First-principles data

We ran rev-vdW-DF2 on the band of the Si-O stretch of OH bonded to Si (mixed with the bend of OH bonded to Si; one mode per cell) at the reacting site after the step Hf-O-H* + SiH3(NiPr2) → Hf-O-SiH3* + HNiPr2 (earlier: HfCl4 binds at O-H and loses Cl as HCl, then H2O replaces the grafted group's Cl with OH, releasing HCl (three times)) on OH-terminated α-cristobalite SiO₂(101) with 4.9 single Si-OH groups per nm² (1.6 nm² surface cell) (remark: such values missed their lab check in r2SCAN+rVV10; the product may have lower forms) and found that its vibrational frequency in the harmonic approximation is 902 cm-1. We ran PBEsol on the band of the torsion of CH3 bonded to N (one mode per cell) at the reacting site after the step Hf(NEtMe)4 → Hf(NEtMe)3* + NEtMe* on bare Si(100), with buckled dimers (p(2×2)) (1.2 nm² cell) (remark: the product may have lower forms) and found that its vibrational frequency in the harmonic approximation is 310 cm-1.